Simulation summary

| Crystal | Space group | Functional | DOS near EF (about ±0.4 eV) [states/eV per atom] | Spin polarisation of the electronic states near the Fermi level [%] | Maximum local spin moment [μ_B] |
|---|---|---|---|---|---|
| monoclinic Mn₅B₂ | C2/c | DFT (r2SCAN) | 0.566 | -25.00 | 3.284 |